DFT results

When RuH(PF3)* → Ru(PF3)* + H* on Ru/Si-terminated RuSi(110) with the CsCl structure is calculated with rev-vdW-DF2, the dTS(Ru-H), breaking bond is 2.33 Å, the abs(ν_imag) at the TS, rigid slab is 119 1/cm, the Q_ads^TS (Bader, net) is -0.87 e and the change in forward activation energy on including zero-point energy is -0.07 eV.